DFT results

1. TaCSi (P3₂12): PET-OMat-S (machine-learned potential) ΔEf 0.4 eV/atom
2. Ba₃Hf₃Al₂ (P-4m2): DFT (PBE) (remark: doubtful: it includes the strain energy of another functional's geometry) ΔEf 0.5 eV/atom
3. InPO₄ (indium phosphate) (P3₁21): DFT (PBE) (remark: doubtful: it includes the strain energy of another functional's geometry) ΔEf -1.9 eV/atom
4. SnGeSi6 (Cm), Cm order with 50% unlike pairs: PET-OMat-S (machine-learned potential) ΔEf 0.1 eV/atom
5. CaSrTi₂O₆ (Amm2): DFT (PBE) ΔEf -3.2 eV/atom
6. Pb2TiSnO6 (Pmm2): SevenNet-l3i5 (machine-learned potential) ΔEf -1.8 eV/atom
7. SnCdO₂ (P4mm): DFT-LDA (remark: doubtful: it includes the strain energy of another functional's geometry) ΔEf -1.2 eV/atom
8. ScZr₂Al (Fm-3m): PET-OMat-S (machine-learned potential) ΔEf -0.1 eV/atom
9. 15R-zinc sulfide: DFT (PBE) ΔEf -0.8 eV/atom; vs experiment: ZnS (sphalerite, F-43m): formation enthalpy -205.98 kJ/mol (298.15 K)
10. ThPt₅ (P6/mmm): optB86b-vdW (remark: doubtful: it includes the strain energy of another functional's geometry) ΔEf -0.8 eV/atom
11. RuNiSi₂ (Pmc2₁): DFT (PBE) ΔEf -0.6 eV/atom
12. Ru₂IrCo (P3m1): MACE-MPA-0 (machine-learned potential) ΔEf 0.0 eV/atom
13. BaAl₂HfO₆ (P4/mmm): r2SCAN+rVV10 ΔEf -3.2 eV/atom
14. RbK₅NiBi₅ (Pmmn): DFT (PBE) ΔEf -0.3 eV/atom
15. AuIn3 (I4/mmm): DFT (PBEsol) ΔEf 0.0 eV/atom
16. PbGeO₂ (Cm): rev-vdW-DF2 ΔEf -1.2 eV/atom
17. α-sodium disulfide: PET-MAD-S 1.6 (machine-learned potential) ΔEf -1.0 eV/atom; vs experiment: formation enthalpy -412.1 kJ/mol for Na2S2
18. KTiSe₂ (R3m): DFT (PBEsol) ΔEf -1.2 eV/atom
19. GdMn₆Sn₆ (P6/mmm): PBE+U ΔEf -0.1 eV/atom
20. MnPdF4 (Cmmm), spins ferromagnetic: DFT (PBEsol) ΔEf -1.7 eV/atom
21. Cr₃Co₉O₁₆ (C222): PBE+U ΔEf -1.5 eV/atom
22. V₄Co₃AgO₁₂ (C2/m): PBE+U ΔEf -1.9 eV/atom
23. HfTaSe₄ (P2/m): DFT-LDA (remark: doubtful: it includes the strain energy of another functional's geometry) ΔEf -1.1 eV/atom
24. ordered Hf₀.₇₅Zr₀.₂₅S₂ (Immm): MACE-MPA-0 (machine-learned potential) ΔEf -1.4 eV/atom
25. ordered ZrS₁.₅Se₀.₅ (P3m1): vdW-DF-cx (remark: doubtful: it includes the strain energy of another functional's geometry) ΔEf -1.8 eV/atom
26. inverse perovskite Ti₃InC: DFT (r2SCAN) (remark: doubtful: it includes the strain energy of another functional's geometry) ΔEf -0.7 eV/atom
27. Pb₂HfSnO₆ (Fm-3m): DFT (r2SCAN) ΔEf -2.2 eV/atom
28. MnPd (P4/mmm): DFT (PBEsol) ΔEf -0.2 eV/atom
29. 1T-NbTe2 (P-3m1): PET-OMat-S (machine-learned potential) (remark: doubtful: it includes the strain energy of another functional's geometry) ΔEf -0.4 eV/atom
30. α-tin monosulfide: DFT (r2SCAN) (remark: doubtful: it includes the strain energy of another functional's geometry) ΔEf -0.5 eV/atom; vs experiment: formation enthalpy -100 kJ/mol, or -0.518 eV/atom (298 K)
31. B2 ruthenium aluminide: MS2 ΔEf -0.7 eV/atom; vs experiment: formation enthalpy -0.64 eV/atom
32. Ba₂ZrTiO₆ (Amm2): WC ΔEf -3.5 eV/atom